Computed values

Q: What does r2SCAN-D4/SMD//B3LYP-D4 with no outer waters give for the reaction of [Sr(H₂O)₉]²⁺ with SO₄²⁻ in water to give [Sr(SO₄)(H₂O)₇] and 2 H₂O (ligand, in any protonation state: sulfate) (remark: the same calculation in ωB97M-V/SMD missed its lab check; the method's mean absolute error on like measurements is 8.8 log units)?
A: The log10 of the stability constant at 25 °C is 7.3.

Task: estimate the PBEsol ΔSCF on r2SCAN+rVV10 geometries result for a Ga atom (bonded to 3 Cl, and to 2 O of the surface) of intact adsorbed GaCl3 on clean amorphous InGaZnO₄ surface (coverage 0.86 per nm²) (remark: its lab check passed, but had no case like this; one small patch, and a learned potential made the glass; partly dissociated, with a bond stretched by over 18%).
Answer: XPS chemical shift of Ga 2p3/2 from the substrate component 0.98 eV

Q: What does BEEF-vdW on rescaled rev-vdW-DF2 geometries give for C-substituted NiSi₂(111) (Si-terminated, one Si → C, site depth 3.0 Å) (C relaxes off the site) (remark: the same calculation in rev-vdW-DF2 missed its lab check on pure metals; a whole plane shifted sideways, so it may depend on the slab's size; reference state: a whole plane shifted sideways, so it may depend on the slab's size)?
A: The ΔE_seg (this site minus the equivalent site at 4.6 Å depth) is -0.11 eV.

Q: What does r2SCAN molecular dynamics give for the recoil ejection of Si from the surface of bare Si0.5Ge0.5(100), with buckled dimers (p(2×2)) (kick 50° from the outward normal at a random open azimuth to the Si atom, which has 3 Si-Ge bonds to the surface and lies 0.88 Å below the highest atom, 1.22 nm² cell at 0 K, one trajectory after a recoil of 7.029 eV)?
A: The potential energy gained by the system at time 12.16 fs is 1.60 eV, the potential energy gained by the system at time 22.95 fs is 2.24 eV, the potential energy gained by the system at time 34.53 fs is 3.06 eV, the potential energy gained by the system at time 47.98 fs is 4.34 eV, the potential energy gained by the system at time 64.67 fs is 5.18 eV and the potential energy gained by the system at time 87.41 fs is 5.46 eV.

Task: estimate the optB88-vdW//rev-vdW-DF2 result for CHCCHC* → CHCCH* + C* on Ir(111) (remark: the same calculation in rev-vdW-DF2 missed its lab check).
Answer: activation energy from the adsorbed reactant 1.57 eV

Task: estimate the DFT-r2SCAN result for vanadium at the Ta position in B-tantalum(V) oxide.
Answer: on-site magnetic moment of V in the -3 charge state, integrated over the PAW sphere 2.25 Bohr magnetons

Q: What does r2SCAN+rVV10//rev-vdW-DF2 give for the surface reaction Al(CH₃)₂ClF(ads) + TaF₄(ads) → Ta(CH₃)F₄(ads) + Al(CH₃)ClF(ads) on Al-terminated Al₃Ta(110) (remark: the same calculation in rev-vdW-DF2 missed its lab check; the saddle is only one stage's, and another may be higher; the barrier may be too low, as DFT didn't follow the whole path; DFT didn't follow the whole path)?
A: The activation energy E_a (reference: reactants adsorbed separately) is 0.83 eV.

Q: What does DD-PBE0 on HSE06 geometries give for the point defect V_{Ti} in antiferrodistortive strontium titanium oxide (charge -3, spin 1/2, about C1 symmetry, nucleus: O with 2 Ti at 1.88 to 2.05 Å and 2 Sr at 2.58 to 2.60 Å, 2.79 Å from the atom with the most spin) (remark: this charge is never the stable one; some of the distortion may be the host's own)?
A: The isotropic hyperfine parameter a for ¹⁷O is -2.43 MHz, the ¹⁷O anisotropic HFCC A_aniso (A∥ = A_iso + 2A_aniso) is -3.28 MHz, the ¹⁷O quadrupolar coupling constant C_Q is -1.38 MHz and the integrated spin magnetization in the atom's Voronoi volume is 0.016 electrons.